Computed values

We ran r2SCAN+rVV10 on a capacitor at V = 0 (film: wurtzite Al₀.₆₇Sc₀.₃₃N (0001), both electrodes: TiN (111) with Ti termination) (8 cation planes thick, ordered alloy with zigzag chains of the rarer cation, rock-salt TiN strained to fit the film, abrupt single-domain model, polarized from bottom to top, with one N moved from the film's outermost layer into the electrode at the bottom interface, one per 55 Å², neutral cell) (remark: not checked against measurements; the electrode is strained by up to 5.6%) and found that its minimum vacancy–titanium separation after structural relaxation is 2.16 Å, its minimum vacancy–scandium separation after structural relaxation is 2.04 Å, its minimum vacancy–nitrogen separation after structural relaxation is 2.86 Å, its minimum vacancy–aluminum separation after structural relaxation is 1.74 Å, its optimised nearest-neighbour separation of the displaced nitrogen from titanium is 1.89 Å and its distance from the moved N to the nearest N (after relaxation) is 1.30 Å.